Q: What does PW6B95-D3(BJ)//ωB97X-D3(BJ) give for the ligand-exchange pathway from IrCl(CO)₃ + Zn(C₂H₅)₂ to Ir(C₂H₅)(CO)₃ + Zn(C₂H₅)Cl in the gas phase (remark: not checked against measurements)?
A: The activation enthalpy at 298 K (from separated reactants, singlet path) is -16.7 kJ/mol.

Q: What does r2SCAN on r2SCAN+rVV10 geometries give for a B atom (in BCl2; bonded to 2 Cl, and to 3 Ru of the surface) of the adsorbed product of the step BCl3 → BCl2* + Cl* on pristine ruthenium (0001) substrate (surface coverage 0.99 nm⁻²) (remark: the product may have lower forms)?
A: The Bader charge of B (ground state) is 0.91 e, the Bader charge of B (with the core hole, counting its charge) is -0.14 e and the adsorbate's gain of Bader electrons with the core hole (which overstates the charge transfer) is 1.32.

Q: What does LDA give for Hf₀.₇₅Zr₀.₂₅O₂ (Pca2₁) (relaxed lattice parameters and positions (zero stress), one Hf₂₄Zr₈O₆₄ SQS, no configurational averaging)?
A: The calculated band gap is 4.14 eV.

Task: estimate the PBEsol on HSE06 geometries result for Zn incorporated on the Si sublattice (ZnSi) in 4H-SiC (4H polytype, charge -1, spin 1/2, on the hexagonal site of Si, about Cs symmetry, nucleus: Si with 4 C at 1.85 to 1.89 Å, 1.85 Å from the atom with the most spin) (remark: a mean over unlike nuclei or directions; the isotropic part lacks core polarization).
Answer: isotropic ²⁹Si hyperfine coupling a 14.5 MHz and axial ²⁹Si hyperfine coupling b (A∥ = a + 2b) -0.13 MHz

Task: estimate the optB88-vdW//rev-vdW-DF2 result for the reaction SiCl₃N(CH₃)₂* → N(CH₃)₂* + SiCl₃* on Si-terminated MnP-type RhSi(011) (axes b < a < c) (remark: not checked against measurements).
Answer: reaction energy (each species adsorbed separately) -0.69 eV

Task: estimate the r2SCAN+SOC result for tetragonal CoLaGe₃ (I4mm) (r2SCAN-relaxed structure).
Answer: ballistic conductance per area (across the (001) plane) 0.374 ×10¹⁵ S/m², ballistic conductance per area (across the (100) plane) 0.331 ×10¹⁵ S/m², ballistic conductance per area (across the (110) plane) 0.328 ×10¹⁵ S/m², ballistic conductance per area (across the (101) plane) 0.353 ×10¹⁵ S/m² and ballistic conductance per area (across the (111) plane) 0.340 ×10¹⁵ S/m²

Q: What does LDA give for O-deficient, Mg-doped monoclinic HfO₂ (P21/c), 3.12% of cation sites holding Mg and 1.56% of O sites empty for charge neutrality (Hf₃₁MgO₆₃ SQS supercell, one configuration, matched to the polar phase's (001) plane at +3% biaxial strain, own lowest-energy orientation) (remark: not checked against measurements)?
A: The mean static permittivity (at fixed strain) is 17.5, the static permittivity normal to the film (at fixed strain, with its long axis in the film's plane and its twofold axis in the film's plane) is 19.3, the mean optical permittivity is 4.88, the lowest principal static permittivity (at fixed strain) is 14.9, the middle principal static permittivity (at fixed strain) is 18.2 and the highest principal static permittivity (at fixed strain) is 19.4.

Q: What does r2SCAN give for hexagonal ZnO (P6₃mc) (hexagonal wurtzite, shear plane (112̄0), shear direction [0001], cell otherwise free to deform) (remark: past the first instability in r2SCAN)?
A: The shortest Zn-O distance (among the unstrained crystal's neighbours, at the highest stress) is 1.95 Å and the longest Zn-O distance (among the unstrained crystal's neighbours, at the highest stress) is 2.01 Å.

Q: What does CCSD(T)//ωB97X-D3(BJ) give for the gas-phase dissociative electron attachment e⁻ + Zn(nPr) → Zn + nPr⁻ (remark: not checked against measurements)?
A: The thermochemical threshold energy at 0 K is 0.60 eV.

Q: What does rev-vdW-DF2 give for Mo(110) with adsorbed CHCCCCH?
A: The shortest bond from adsorbate C to surface Mo is 2.16 Å, the C-H bond length within the adsorbate is 1.10 Å and the longest C-C bond length within the adsorbate is 1.47 Å.

Q: What does ωB97X-D3(BJ) give for gaseous ZrCp(NMe2)3⁺ (doublet, cation of: (cyclopentadienyl)tris(dimethylamido)zirconium)?
A: The shortest Zr-C distance (center to ligand) is 2.469 Å, the longest Zr-C distance (center to ligand) is 2.531 Å, the shortest Zr-N distance (center to ligand) is 1.997 Å, the longest Zr-N distance (center to ligand) is 2.270 Å, the smallest Cp-Zr-N angle is 107 degrees and the largest Cp-Zr-N angle is 120 degrees.

Task: estimate the PBEsol result for H interstitial at the (1/2)⟨110⟩ dislocation of 60° character in cubic Cu (Fm3̄m) (1/2⟨110⟩(111) slip system, dislocation line along ⟨110⟩, one defect every 7.6 Å along the dislocation) (remark: the same calculation in r2SCAN missed its lab check).
Answer: binding energy to the dislocation (positive if they attract) 0.13 eV

Q: What does rev-vdW-DF2 give for the reaction Mo(cyclo[CCHCHCHCHCH])* → Mo* + cyclo[CCHCHCHCHCH]* on Mo/N-terminated β-Mo2N(001) (remark: this method missed its lab check)?
A: The activation barrier from the adsorbed reactant is 0.84 eV.

Q: What does ωB97X-D3(BJ) give for gaseous PdMe2 (name: dimethylpalladium)?
A: The zero-point energy is 1.949 eV.

Q: What does transition-state theory with Eckart tunneling on ωB97M-V//ωB97X-D3(BJ) give for the gas-phase abstraction Ru(CH2CHCHCH2)(PhEt) + OH → Ru(cyclo[C(CHCH3)CHCHCHCHCH])(CH2CHCHCH2) + H2O (PhEt: ethylbenzene) (remark: not checked against measurements; in ωB97M-V at 300 °C it's limited by collisions, so only an upper bound; overstated, as the saddle lies below the reactants)?
A: The log10 of the rate constant in cm³ molecule⁻¹ s⁻¹ (100 °C, high-pressure limit) is -9.3, the log10 of the rate constant in cm³ molecule⁻¹ s⁻¹ (200 °C, high-pressure limit) is -9.2, the log10 of the rate constant in cm³ molecule⁻¹ s⁻¹ (300 °C, high-pressure limit) is -9.3 and the log10 of the rate constant in cm³ molecule⁻¹ s⁻¹ (400 °C, high-pressure limit) is -9.6.

Q: What does DLPNO-CCSD(T)/CBS//B3LYP-D4 plus ωB97M-V/SMD solvation give for the wet-etch step in which aqueous F⁻ breaks the Si-Cl bond of SiH(SiH₃)₂-Cl (a model cluster for silicon previously etched with a halogen) (3 additional explicit H₂O, etchant at 1 mol L⁻¹, associative reaction path) (remark: this method missed its lab check; no saddle was found, so a constrained structure stands in for it; in ωB97M-V/SMD it lies below a neighboring minimum, so is no barrier from that side)?
A: The Gibbs energy of the first transition state relative to the separated reactants (Si-F forms, 25 °C) is 33.8 kJ/mol.

Task: estimate the r2SCAN+rVV10 result for a freestanding (101)-oriented rutile TiO₂ (P42/mnm) film 6 cation layers thick (2×1 slab, +2 O (as peroxide) per surface per 50 Å² cell) (remark: not checked against measurements).
Answer: spacing between cation layers 1 and 2 (counted from the surface, mean of both faces) 2.474 Å, spacing between cation layers 2 and 3 (counted from the surface, mean of both faces) 2.497 Å and spacing between cation layers 3 and 4 (counted from the surface, mean of both faces) 2.468 Å

Task: estimate the r2SCAN+rVV10 result for Hf-doped zinc-blende Al₀.₆₇Sc₀.₃₃N (6.25% of cation sites) with 2.08% compensating cation vacancies (relaxed lattice parameters and positions (zero stress), one Al₂₈Sc₁₆Hf₃N₄₈ SQS, no configurational averaging) (remark: not checked against measurements).
Answer: energy relative to the wurtzite phase 143.9 meV per formula unit

Q: What does r2SCAN+rVV10 give for a neutral C atom on Si's site in clean Si(001)-2×1 whose outermost atomic layer is Sb (A = 2.36 nm² per surface cell) (remark: this method missed its lab check; includes a rearrangement of the surface)?
A: The segregation energy from the ninth atomic layer to the second atomic layer (negative if favourable) is -0.02 eV.

Q: What does r2SCAN+rVV10 give for the band of the N-H stretch of hydrogen-bonded NH bonded to two Si (the higher in wavenumber of 2 such; one mode per cell) at the reacting site after the step N-H* + SiMe3Cl → N-SiMe2Cl* + CH4 on β-Si₃N₄(0001) with NH₂ and NH coverages of 6.0 and 6.0 nm⁻² (in-plane cell area of 1.5 nm²) (remark: the product may have lower forms)?
A: The mean length of the stretching bonds is 1.025 Å, the Cartesian force constant between the bond's two atoms (along the bond) is 36.6 eV/Å² and the hydrogen-bond length from H to N is 2.13 Å.

Q: What does r2SCAN+rVV10 give for hydroxylated β-Ga2O3(010), with 5.8 terminal OH and 5.8 bridging OH per nm², after adsorbing 1.5 HCl per nm² (1.37 nm² cell) (remark: from a provisional projection)?
A: The mean Cl-Ga ICOHP (added Cl bonded to 1 Ga) is -6.20 eV and the mean Cl-Ga bond order ICOBI (added Cl bonded to 1 Ga) is 0.77.

Q: What does HSE06 give for (CH₃)_N in free-standing monolayer h-BN (remark: the same atoms are lower as another defect; the conduction band edge is a weakly bound state; such values missed their lab check)?
A: The transition level below conduction band (+2/0) is 6.42 eV and the transition level below conduction band (0/-2) is -0.19 eV.

Task: estimate the DD-PBE0 on HSE06 geometries result for Mn incorporated on the In sublattice (MnIn) in bixbyite In₂O₃ (Ia3̄) (charge +1, spin 3/2, on the In site with 6 O at a mean 2.18 Å, about S6 symmetry, nucleus: O with 4 In at 2.12 to 2.24 Å, 4.06 Å from the atom with the most spin, mean of 6 alike).
Answer: isotropic ¹⁷O hyperfine coupling a -1.03 MHz, axial ¹⁷O hyperfine coupling b (A∥ = a + 2b) -0.28 MHz, quadrupole coupling eQVzz/h of ¹⁷O -1.36 MHz and net spin on the atom (in its Voronoi cell) 0.005 electrons

Q: What does r2SCAN+SOC give for orthorhombic Rh₃LaSi₂ (Imma) (r²SCAN geometry, c < a < b setting)?
A: The ballistic conductance per area (across the (001) plane) is 0.139 ×10¹⁵ S/m², the ballistic conductance per area (across the (100) plane) is 0.227 ×10¹⁵ S/m², the ballistic conductance per area (across the (010) plane) is 0.168 ×10¹⁵ S/m², the ballistic conductance per area (across the (110) plane) is 0.221 ×10¹⁵ S/m², the ballistic conductance per area (across the (101) plane) is 0.190 ×10¹⁵ S/m² and the ballistic conductance per area (across the (011) plane) is 0.151 ×10¹⁵ S/m².

Task: estimate the ωB97M-V//ωB97X-D3(BJ) result for the gas-phase dissociative electron attachment e⁻ + HfCpF2 → HfF2⁻ + Cp (remark: not checked against measurements).
Answer: thermochemical threshold energy at 0 K 3.45 eV

Task: estimate the r2SCAN result for an O vacancy near the interface of amorphous ZrO2 on amorphous Al2O3 (1.1 Å into the amorphous Al2O3 from interface 2, at a site bonded to 2 Al + 1 Zr, Fermi level at the VBM of amorphous ZrO2, against O2 molecules) (remark: one site in one model; a lower structure may be missing; not checked against measurements).
Answer: formation energy (charge +2) -0.16 eV

Q: What does r2SCAN-D4//PBE0-D3(BJ) give for the gas-phase reaction AlH2Cl → AlH2 + Cl (remark: not checked against measurements)?
A: The bond dissociation enthalpy at 298 K is 494.3 kJ/mol.

Task: estimate the r2SCAN + Boltzmann transport with a constant relaxation time result for YCu4In (F-43m) (r2SCAN structure) (remark: this method missed its lab check on Hall coefficients for a constant mean free path; its Fermi surface is small, so slight doping could change this greatly).
Answer: ordinary weak-field Hall coefficient at 295 K (negative if electron-like) -412 ×10⁻¹⁰ m³/C

Q: What does LAK on r2SCAN geometries give for an O atom (bonded to 3 In and 1 Zn; 3.66 Å from the defect) at interstitial H (charge -1; as H on metal; nearest metals In at 1.8 Å, In at 2.2 Å, Zn at 2.4 Å, In at 2.5 Å and In at 3.1 Å) in non-crystalline In–Ga–Zn oxide with [In]:[Ga]:[Zn] = 4:2:3 (remark: such values missed their lab check; a learned potential made the glass; usually not the lowest form at this charge)?
A: The quadrupole coupling C_Q of ¹⁷O is -2.64 MHz.

Task: estimate the ωB97X-D3(BJ) result for gaseous WH2F⁺ (triplet, cation of: fluorodihydridotungsten).
Answer: harmonic wavenumber (mode 1 of 6 in ascending order) 66 cm-1, harmonic wavenumber (mode 2 of 6 in ascending order) 517 cm-1, harmonic wavenumber (mode 3 of 6 in ascending order) 797 cm-1, harmonic wavenumber (mode 4 of 6 in ascending order) 939 cm-1, harmonic wavenumber (mode 5 of 6 in ascending order) 2108 cm-1 and harmonic wavenumber (mode 6 of 6 in ascending order) 2112 cm-1

Task: estimate the r2SCAN+rVV10 result for surface-hydroxylated bixbyite Y₂O₃(111) (3.1 × 10¹⁴ bridging OH/cm²) after HF uptake of 2.1 × 10¹⁴ cm⁻² (surface area of 1.94 nm² per cell) (remark: from a provisional projection).
Answer: mean ICOHP of the intact back bonds to O before the modification (surface Y bonded to 1 F of the added atoms) -3.53 eV and mean ICOHP of the intact back bonds to O after the modification (surface Y bonded to 1 F of the added atoms) -3.25 eV

Task: estimate the ωB97M-V/SMD//B3LYP-D4 result for the breaking of the silicon-silicon bond in SiH₂(OH)-Si(SiH₃)₃ (a molecular model of silicon) by the HF₂⁻ ion in water (3 additional explicit H₂O, etchant at 1 mol L⁻¹, associative reaction path) (remark: this method missed its lab check).
Answer: Gibbs energy of the reactant complex relative to the separated reactants (25 °C) 18.6 kJ/mol, Gibbs energy of the first transition state relative to the separated reactants (Si-F forms and 2 H transfers, 25 °C) 44.1 kJ/mol, Gibbs energy of the first intermediate relative to the separated reactants (adduct, 25 °C) 25.4 kJ/mol, Gibbs energy of the second transition state relative to the separated reactants (Si-Si breaks, 25 °C) 29.2 kJ/mol, Gibbs energy of the second intermediate relative to the separated reactants (with the bond broken and a new group on the center, 25 °C) 11.3 kJ/mol and Gibbs energy of the third transition state relative to the separated reactants (H transfer, 25 °C) 30.8 kJ/mol